Calculated properties

formula	symmetry	case	theory	mobility of holes at 600 K by AMSET along the second-best axis [cm²/(V s)]	share of polar phonons in the pure crystal's scattering of holes at 600 K [%]	rate at which polar phonons scatter holes in the pure crystal at 600 K [per ps]	mobility with 10¹⁹ holes per cm³ at 600 K by AMSET [cm²/(V s)]	conductivity with 10¹⁹ holes per cm³ at 600 K by AMSET [S/cm]	peak power factor with holes at 600 K by AMSET along the best axis [μW/(cm K²)]
half-Heusler SnRhTa	-	temperature: 600, carriers: holes, doping: 19	r2SCAN	14	83	77.1	12	19	84.5
Ga2Sr3As4	C2/c	temperature: 600, carriers: holes, doping: 19	r2SCAN	16	99	148.1	24	39	6.1